Calculated properties

Q: What does LDA give for orthorhombic MoNi3 (Pmmn) (under biaxial strain of +1.6% in the (001) plane)?
A: The density of states within about 0.2 eV of the Fermi energy is 0.839 states/eV per atom.

Task: estimate the PBEsol result for rhombohedral Sr2SbI (R-3m).
Answer: calculated band gap Eg 1.04 eV